Calculated properties

Task: estimate the DFT (r2SCAN) result for HfGa2Al8 (Immm).
Answer: absorption of a small sphere in water (400 to 700 nm) 8.2 μm²/μm³ and absorption of a small sphere in water (700 to 1350 nm) 2.8 μm²/μm³